First-principles data

| Compound | System | Functional | Remark | Result |
|---|---|---|---|---|
| bare CoSi2(111), ending in a Si-Co-Si trilayer | C atom (bonded to 3 H and Al; one of 2 alike) of intact adsorbed AlMe2Cl, coverage 0.91 per nm² | RPBE ΔSCF on r2SCAN+rVV10 geometries | not checked against measurements; at best metastable, as a reacted form is lower | C 1s binding energy plus the adsorbate-free surface's work function, minus the 1s binding energy of C bonded to 3 H and Al in gaseous AlMe2Cl -2.18 eV |
| P substituting for Co at the coincidence interface of B20 CoSi(001) with O-terminated α-quartz SiO2(0001) | substituting for Co 2.1 Å from the interface plane, one solute atom per 1.54 nm², matched at 8:7 surface cells, rotated by 0°, SiO2 strained by 2.9% and 1.8% | r²SCAN | not checked against measurements; an idealized interface, with no sites tried inside the SiO2; the partner has distorted; the host has moments that may be an artifact; the interface was relaxed in a higher electronic state; the solute relaxes over 1 Å off that site | segregation energy relative to a substitutional site in bulk CoSi (negative = favorable segregation) -4.29 eV |
| the gas-phase dissociative electron attachment e⁻ + CF2Cl → CFCl⁻ + F | - | ωB97M-V//ωB97X-D3(BJ) | not checked against measurements | thermochemical onset at 0 K 2.93 eV |
| dissociative electron attachment to gas-phase GeCl2(OH) producing GeCl2⁻ and OH | - | r2SCAN-D4//ωB97X-D3(BJ) | not checked against measurements | thermochemical onset at 0 K 0.78 eV |
| non-crystalline In–Ga–Zn oxide with [In]:[Ga]:[Zn] = 1:2:1 | O vacancy (charge +1; the missing O was bonded to 1 In and 2 Ga; nearest metals Ga at 1.7 Å, In at 2.7 Å, Ga at 2.9 Å, Ga at 3.0 Å and Zn at 3.1 Å) | HSE06 | not checked against measurements; a learned potential made the glass | energy above the average of the two neighbouring charge states (positive values indicate a form that is never stable) 0.91 eV |
| outward H diffusion at NiSi(111) (Ni/Si termination) | axes b < a < c, 1.3 H atoms/nm², from its most stable site up to 2.15 Å deep to that on the surface, no tunneling | RPBE + harmonic transition-state theory on rescaled rev-vdW-DF2 geometries and vibrations | not checked against measurements; a lower route may have been missed; almost no barrier, so only a formal rate | decimal logarithm of the rate constant k in reciprocal seconds at 200 °C 13.0; decimal logarithm of the rate constant k in reciprocal seconds at 300 °C 13.1; decimal logarithm of the rate constant k in reciprocal seconds at 400 °C 13.1 |
| amorphous Al2O3 with 7.2 OH per nm² | F atom (bonded to Hf; one of 3 alike) of intact adsorbed HfF4, coverage 0.90 per nm² | HSE06 ΔSCF on r2SCAN+rVV10 geometries | its lab check passed, but had no case like this; one small patch, and a learned potential made the glass; the surface is metastable, as it has a lower form; a bond of the surface opens | F 1s XPS binding energy referred to the vacuum level of the surface before adsorption and calibrated to a single measured peak 689.12 eV |
| Sc-doped, O-deficient tetragonal Hf0.5Zr0.5O2 (P42/nmc) with Sc on 12.5% of cation sites and compensating vacancies on 3.12% of O sites | epitaxially strained to the (001) plane of the polar phase at 0% biaxial strain, in its own lowest-energy orientation, single Hf14Zr14Sc4O62 SQS | r²SCAN | the same calculation in r2SCAN+rVV10 missed its lab check; the tetragonal cell is distorted, and is tetragonal only on average | εr^S (static, mean) 36.7; static κ normal to the film at fixed strain, in-plane fourfold axis 44.4; smallest principal component of the clamped static dielectric tensor 19.2; ε2^S (static, ε1^S ≤ ε2^S ≤ ε3^S, principal values) 35.7; highest principal static relative permittivity at constant strain 55.3 |
| gaseous NbO | name: niobium monoxide | B2GP-PLYP-D3(BJ)//ωB97X-D3(BJ) | not checked against measurements; spin-contaminated | EA_v 0.99 eV; AEA 1.02 eV; negative-ion vertical detachment energy 1.02 eV |
| monoclinic HfO2 | N_O–H_i, at the O site with 3 Hf neighbors (average distance 2.08 Å), spin moment 1 μB in the +3 charge state and 0 μB in the +2 charge state, with the +2 charge state in a metastable structure | HSE06 | one charge is never the lowest (negative U); it has rearranged away from the named sites; the pair isn't bound at some charges; such values missed their lab check | FWHM at 0 K of the luminescence from electron capture by a centre of charge +3 0.45 eV |
| yttrium and tantalum co-doped tetragonal-phase Hf0.5Zr0.5O2 (P42/nmc), at 6.25% and 6.25% of cation sites, respectively | unstressed, disorder represented by a single Hf14Zr14Y2Ta2O64 quasirandom cell | r2SCAN+rVV10 | - | ECN(Ta) 4.9; mean bond distance of Ta to its bonded neighbours 1.956 Å; ECN(O) 3.2; mean bond distance of O to its bonded neighbours 2.138 Å |
| p(2×1)-O/Mo(110) (0.5 ML, threefold hollow) | surface Mo atom (bonded to H, O and 10 Mo, and to Br of the adsorbate; 1.1 Å below the adsorbate-free surface's top heavy atom) beside reacted HBr (split into Br (on Mo) and H (on Mo)), surface coverage 0.89 nm⁻² | r2SCAN on r2SCAN+rVV10 geometries | other products may be lower | Bader atomic charge q(Mo) in the electronic ground state 0.60 e; QTAIM charge of Mo in the presence of the core hole, including the hole's charge 0.15 e |